Q: What does LDA give for an isolated sheet of Ga3Te2Se (Cm, #8) (2 layers) (remark: doubtful)?
A: The ionisation energy is 5.25 eV.